Simulation summary

With EAM (force field), we obtain for Ni6Co5Pt in Pm, No. 6 a G_H of 69.42 GPa, an E_Hill of 184.8 GPa, a highest zone-center phonon frequency of the computed cell of 310.8 cm^-1, an energy relative to the composition-weighted average of NiPt and NiCo in their P2/m forms of -14.68 meV per atom, a ν_VRH of 0.331 and a longitudinal sound velocity v_l (polycrystalline) of 5.146 km/s. With r²SCAN, we obtain for C substituting for Se in chalcopyrite CuAlSe2 in I-42d (12.5% C) a c-axis lattice parameter of 10.70 Å, an average of the 4 shortest interatomic distances from the doping site of 1.932 Å and a volume change per atom of -6.839 %. With PBEsol, we obtain for Rb4CdP2 in R-3m an incompressibility of 16 GPa. Calculations on a Si atom occupying a Ge lattice site in Sr2NiGe in R3m, No. 160 (1 in every 7 substituted) with MACE-MPA-0 (machine-learned potential) yield a substitutional energy of 0.12 eV. With r²SCAN+D3(BJ), we obtain for PdCuBr6 in C2/m, No. 12 a net magnetization of 0.12 Bohr magnetons per atom. With SG4, we obtain for Ba2SrPd in Immm, No. 71 (remark: doubtful: it includes the strain energy of another functional's geometry) an E_f of -0.28 eV/atom. Calculations on Cu substituting for Ta (3-fold site) in TaN in P-62m (1 in 18) with HSE06 yield a DOS within ~0.4 eV of E_F of 0.148 states/eV per atom. With HISS, we obtain for a Nb atom occupying an In lattice site in rocksalt InAs (1 in every 16 substituted) a DOS within ~0.4 eV of E_F of 0.355 states/eV per atom. Calculations on Fe2Si in P-3m1, No. 164 with PBEsol+DMFT yield a max. long-lived d moment (PM state) of 2.320 μB and a largest instantaneous d-shell magnetic moment of 2.588 μB. With HSE06, we obtain for K2CdGeSe4 in I-42m, No. 121 an E_f of -0.91 eV/atom. Calculations on Cs3Ag2Cl3Br2 in I4/mmm, No. 139 with PBEsol yield a lowest q = 0 optical phonon frequency ν_opt (minus sign if imaginary) of 18.31 cm^-1. With PET-OMat-S+D3(BJ) (machine-learned potential), we obtain for a Cl atom occupying a Se lattice site (site 2 of 3) in ZrPt2S3Se3 in P3m1, No. 156 (1 in every 12 substituted) a substitutional energy of 0.30 eV. With r²SCAN+rVV10, we obtain for a neutral I vacancy defect in a sheet of CdI2 (I-rich limit, 36-atom supercell) a formation energy E_f of 3.26 eV. With HSE06, we obtain for the (11-20) surface plane of CuFeSb in R3m, No. 160 (4.1-Å-thick slab) a net magnetization of 1.17 Bohr magnetons per atom. With HISS, we obtain for the (0001) surface plane of IrPt3Ni3 in R-3, No. 148 (8.6-Å-thick slab) a net magnetization of 0.86 Bohr magnetons per atom. With GAM, we obtain for VB in I41/amd a DOS within ~0.4 eV of E_F of 0.357 states/eV per atom. Calculations on the (11-20) surface plane of NiAs-type MgTe (8.4-Å-thick slab) with HSE12s yield an E_vac − E_CBM of 3.85 eV. Calculations on a neutral W vacancy defect (site 3 of 3) in Ta3W2Mo in Cmmm, No. 65 (cell size N_atoms = 36) with HSE06 yield a DOS within ~0.4 eV of E_F of 0.668 states/eV per atom. With HSE12s, we obtain for Sc3SnCN in P-3m1 (remark: doubtful) a DOS within ~0.4 eV of E_F of 0.301 states/eV per atom. Calculations on a 2D form of BaBi2O4 in R-3m, No. 166 (1-layer) with r²SCAN+D3(BJ) yield an energy of cleavage of 0.34 J/m2. With r²SCAN, we obtain for Ba2BiSbO6 in C2/m, No. 12 a threshold energy for strong absorption (10 per micrometer) of 3.287 eV, a 589 nm reflectivity of 16.05 %, a n(589 nm) of 2.337, a 589 nm extinction coefficient of 0.000, a n(193 nm) of 2.190 and a 193 nm extinction coefficient of 0.850. Calculations on a (110) film of CaYPt2 (about 10 Å thick (on the ordered crystal's own axes), with Ba for the outermost Ca) with HISS yield a work function of 2.56 eV. With PBEsol, we obtain for the (100) surface of CsCo2P2 in I4/mmm (12.7 Å film) a mean distance to the closest neighbouring atom of 2.414 Å, a distance between the top and bottom atomic planes of the slab of 11.47 Å and a smallest interatomic separation of 2.087 Å. Calculations on a neutral H interstitial in Tl2HgSiTe4 in I-42m (32-atom cell, from the pure elements) with vdW-DF-cx (remark: doubtful: it includes the strain energy of another functional's geometry) yield a formation energy E_f of 0.74 eV.